First-principles data

compound	space group	system	experimental value	functional	remark	result
PtTa₂	I4/mcm	-	-	DFT-r2SCAN	-	elastic constant C33 509.0 GPa; elastic constant C44 117.4 GPa; Poisson's ratio (Hill average) 0.304; longitudinal speed of sound in a polycrystal 4.784 km/s; transverse speed of sound in a polycrystal 2.540 km/s; elastic Debye temperature 325.1 K
Mo₂Ta₃W₃	Amm2	bismuth incorporated on the tantalum sublattice (next to 2 Mo, 2 Ta and 4 W), site fraction 1/12	-	SOGGA	-	density of states within about 0.4 eV of the Fermi level 0.595 states/eV per atom
Al₈CuMoTa	Cm	neutral copper on the aluminum site (next to 7 Al, 3 Cu and 2 Mo), cell size N_atoms = 33	-	r²SCAN+SOC	doubtful: the average over energy may be far from the value at the Fermi level itself, and can even change the other way	density of states within about 0.4 eV of the Fermi level 0.248 states/eV per atom
Ni₃Ti₅	Im3̄m	-	-	EAM (force field)	-	bulk modulus 120 GPa
ordered W₀.₇₅Mo₀.₂₅C	Imm2	(100) slab, 4.3 Å thin film	-	r²SCAN+SOC	doubtful: it includes the strain energy of another functional's geometry	surface energy 3.94 J/m²
copper(I) oxide	Cmcm	(100) slab, 7.4 Å thin film	bulk Cu2O (phase not stated): band gap = 2.17 eV (yellow exciton series limit)	rVV10	-	computed band gap 1.00 eV
Y6RhIn2	P-62m	neutral In interstitial, 27-atom cell	-	v2-sregTM	-	density of states within about 0.4 eV of the Fermi level 1.106 states/eV per atom
Ge₂Na₂O₆SZr	P1	near configuration	-	vdW-DF2	doubtful: it includes the strain energy of another functional's geometry	interaction energy of the pair (negative for attraction) 0.337 eV
FeCoNi3	R3m	-	-	DFT (LDA)	-	net magnetic moment 1.16 μB per atom
LaAlNb2O8	P2	-	-	TASK	doubtful	mean electron effective mass 4.41 electron masses
Al₃CuGa₄La₂	C222	silicon incorporated on the gallium sublattice (site 2 of 3), site fraction 1/12	-	DFT-r2SCAN	-	substitution energy 0.61 eV
Ga₅PdRh₄	P4/mmm	-	-	PET-OMat-S (machine-learned potential)	-	lowest optical phonon at the zone centre (negative if imaginary) 45.87 cm⁻¹
PRuSe	P2₁/c	-	-	DFT (LDA)	doubtful: it includes the strain energy of another functional's geometry	formation energy -0.54 eV per atom
O₆Ra₂SnZr	Fm3̄m	rubidium incorporated on the radium sublattice, site fraction 1/8	-	TASK	doubtful	net spin moment of the cell 0.998 μB
ordered CdSe₀.₅Te₀.₅	P3m1	iodine incorporated on the tellurium sublattice, site fraction 1/9	-	PBEsol+D3(BJ)	doubtful: it includes the strain energy of another functional's geometry	substitution energy 0.01 eV
InAl2NAs2	P3m1	(11-20) surface, 7.7 Å film	-	N12-SX	-	ionization potential 5.60 eV
gallium trifluoride	-	slab model of the (101̄0) surface, ~7 Å thick, outermost F replaced by Br	-	DFT (LDA)	-	computed smallest direct gap 3.312 eV
Mg2Ag3Cd3	P-6m2	neutral Cd vacancy, 24-atom cell, from the pure elements	-	DFT-r2SCAN	-	formation energy 0.66 eV
AgScZn₂	Fm3̄m	(110) slab, 4.5 Å thin film	-	DFT-r2SCAN	-	surface energy 1.19 J/m²
Ir₂O₁₂Y₅	C2/m	-	-	DFT-PBEsol	-	formation energy -2.70 eV per atom
zinc germanate	I4₁/amd	boron incorporated on the germanium sublattice, site fraction 1/4	-	DFT-r2SCAN	-	largest spin moment on one atom 0.137 μB
W3B	Cmcm	(010) surface, 13.8 Å film	-	DFT-PBEsol	-	density of states within about 0.2 eV of the Fermi level 0.606 states/eV per atom
Ba₂F₆Ni	-	slab model of the (0001) surface, ~9 Å thick, indexed on the ordered crystal's axes	-	rVV10	-	electron affinity 2.27 eV
C₂GaGeHf₄	P6̄m2	(112̄0) slab, 6.5 Å thin film	-	DFT-r2SCAN	-	work function 3.32 eV
ordered Ba₀.₅Sr₀.₅Te	P4/mmm	(110) slab, 13.6 Å thin film	-	DFT-r2SCAN	-	surface energy 0.29 J/m²
Sc4InSnC2	P-6m2	(11-20) surface, 8.3 Å film	-	r²SCAN+SOC	doubtful: it includes the strain energy of another functional's geometry	surface energy 1.55 J/m²
Ir2RhAl8	Immm	-	-	PET-OMat-S (machine-learned potential)	-	bulk modulus 148 GPa
Sc2InHf2N5	C2/m	neutral N vacancy (next to 3 Hf and 3 Sc), 30-atom cell	-	DFT-r2SCAN	-	density of states within about 0.4 eV of the Fermi level 0.261 states/eV per atom
Zn3Ga2Se6	R3	B substituting for Zn, 1 in 9	-	r²SCAN+D3(BJ)-ATM	-	computed widest gap near the Fermi level 1.552 eV; computed gap between filled and empty levels 0.000 eV
O₆PbSrTe	P312	neutral native strontium interstitial, 27-atom cell, chemical potentials of the pure elements	-	SCAN	doubtful: it includes the strain energy of another functional's geometry	formation energy -3.76 eV
Mo₃W₄	R3m	(112̄0) slab, 11.1 Å thin film	-	DFT-r2SCAN	-	surface energy 3.33 J/m²
Ni2Ge	P63/mmc	Pb substituting for Ge, 1 in 12	-	DFT-HSE06	-	density of states within about 0.4 eV of the Fermi level 0.393 states/eV per atom